DFT results

crystal	space group	system	functional	remark	result
PdNb₂S₆	C2/m, No. 12	1.5 GPa	rVV10	-	DOS within ~0.2 eV of E_F 0.173 states/eV per atom
ScTa₂Ga₄	I4/mmm, No. 139	(001) in-plane biaxial strain of -0.75%	LDA+SOC	-	DOS within ~0.2 eV of E_F 0.379 states/eV per atom; E(ε) − E(0) 1.712 meV per atom; direction-averaged in-plane stress σ_ip (positive for tension) -2.302 GPa
HfZrSnSe6	P3m1	-	SCAN	-	DOS within ~0.2 eV of E_F 0.348 states/eV per atom
Y₂Pt₆Al	C2/m, No. 12	(001) in-plane biaxial strain of +0.75%	r2SCAN	-	DOS within ~0.2 eV of E_F 0.413 states/eV per atom; E(ε) − E(0) 1.845 meV per atom; direction-averaged in-plane stress σ_ip (positive for tension) 2.110 GPa
V₂Pb	I4/mmm, No. 139	in the unit cell of V₂Sn	HSE06	-	DOS within ~0.2 eV of E_F 0.379 states/eV per atom; average Fermi velocity 4.809 10⁵ m/s
Hf₃Zr₃PtSb₂	P6̄2m, No. 189	-	r2SCAN	-	DOS within ~0.2 eV of E_F 0.562 states/eV per atom
Ta₂W₃N₅	Amm2, No. 38	biaxially strained by +2% in the (001) plane, cell otherwise fixed	r2SCAN	-	DOS within ~0.2 eV of E_F 0.412 states/eV per atom; E(ε) − E(0) 23.05 meV per atom; direction-averaged in-plane stress σ_ip (positive for tension) 17.03 GPa
BaEuAg2Cu2Ge4	C222	+2% uniaxial strain along [001], other dimensions held	HSE06	doubtful	DOS within ~0.2 eV of E_F 0.308 states/eV per atom